Formula	Symmetry	Method	Cell volume per atom [Å^3/atom]
ZrSSe	P3m1	r²SCAN+rVV10	24.2